Calculated properties

[r2SCAN+U] RbCuO2 (space group Cmcm), temperature: 300: lattice thermal conductivity along the most conductive direction at 300 K (BTE, r2SCAN+U) = 12.64 W m-1 K-1, average lattice thermal conductivity of the isotopically pure crystal at 300 K (BTE, r2SCAN+U) = 5.61 W m-1 K-1, relative weight of four-phonon processes in the scattering of heat-conducting phonons at 300 K (r2SCAN+U Boltzmann transport) = 17.0 %, Λ50 (r2SCAN+U phonon BTE, 300 K) = 9.2 nm, κph,a (300 K, r2SCAN+U BTE) = 1.56 W m-1 K-1, lattice contribution to the thermal conductivity along b at 300 K (Peierls–Boltzmann equation, r2SCAN with a Hubbard U correction) = 2.35 W m-1 K-1
[r2SCAN+U+rVV10] O1-NiO₂: lattice thermal conductivity along the most conductive direction at 300 K (BTE, r2SCAN+U) = 416.44 W m-1 K-1
[r2SCAN+U] high-pressure delta-V₂O₅, temperature: 300: lattice thermal conductivity along the most conductive direction at 300 K (BTE, r2SCAN+U) = 9.12 W m-1 K-1, average lattice thermal conductivity of the isotopically pure crystal at 300 K (BTE, r2SCAN+U) = 6.91 W m-1 K-1, relative weight of four-phonon processes in the scattering of heat-conducting phonons at 300 K (r2SCAN+U Boltzmann transport) = 5.2 %, Λ50 (r2SCAN+U phonon BTE, 300 K) = 15.5 nm, κph,a (300 K, r2SCAN+U BTE) = 8.88 W m-1 K-1, lattice contribution to the thermal conductivity along b at 300 K (Peierls–Boltzmann equation, r2SCAN with a Hubbard U correction) = 6.47 W m-1 K-1; vs lab value: V2O5 (Pmmn): thermal conductivity 4.4 W/(m K) (298 K)
[r2SCAN+U+rVV10] NbMoO₂F₆ (space group C2, no. 5), temperature: 300 (remark: without scattering by spins): lattice thermal conductivity along the most conductive direction at 300 K (BTE, r2SCAN+U) = 6.63 W m-1 K-1, average lattice thermal conductivity of the isotopically pure crystal at 300 K (BTE, r2SCAN+U) = 4.41 W m-1 K-1, κph,a (300 K, r2SCAN+U BTE) = 2.76 W m-1 K-1, lattice contribution to the thermal conductivity along b at 300 K (Peierls–Boltzmann equation, r2SCAN with a Hubbard U correction) = 4.76 W m-1 K-1, κph ∥ c (300 K, BTE, r2SCAN with Hubbard U) = 6.63 W m-1 K-1